pristine Ir(111), W atom (in Cl3OW; bonded to O and 3 Cl, and to 2 Ir of the surface) of reacted WOCl4 (split into Cl3OW (on Ir) and Cl (on Ir)), surface coverage 0.98 nm⁻² by r2SCAN+rVV10 (remark: other products may be lower) -> bond length W-O 1.78 Å, shortest bond length W-Cl 2.29 Å, longest bond length W-Cl 2.48 Å, shortest bond length W-Ir (to the surface) 2.40 Å, longest bond length W-Ir (to the surface) 3.03 Å, height above the adsorbate-free surface's top heavy atom 2.2 Å